Simulation summary

orthorhombic CsCuZrSe3 (space group Cmcm, #63); r²SCAN+rVV10; nearest-neighbour Cu–Se distance 2.40 Å; nearest-neighbour Zr–Se distance 2.71 Å; nearest-neighbour Cs–Se distance 3.54 Å